DFT results

With r2SCAN+rVV10 with independent particles and HSE06's gap, where absorption reaches 1 per μm, we obtain for orthorhombic CdSb (Pbca) (after r2SCAN+rVV10 structural relaxation) (remark: by direct transitions alone, 0.35 eV above the indirect gap) a calculated optical gap of 0.88 eV. In the lab, it shows a band gap of 0.48 eV (orthorhombic).

Calculations on weissbergite (TlSbS2) (P-1) (on the r2SCAN+rVV10 structure) with G0W0 and the Wannier-Mott model, for the lowest exciton, which may be dark or indirect (remark: with the binding by the Wannier–Mott model) yield a calculated optical gap of 2.11 eV. As measured, it has a band gap of 1.56 eV (300 K, indirect, reflectivity).